DFT (LDA) gives Be3Al2Si6O18 (No. 192) a formation energy from the elements of -3.18 eV per atom. In experiments on it, the formation enthalpy is -9007 kJ/mol, or -3.2188 eV/atom (beryl, 298 K).
r2SCAN+rVV10, corrected for spin-orbit coupling gives orthorhombic OsB2 (Pmmn) a formation energy from the elements of -0.21 eV per atom.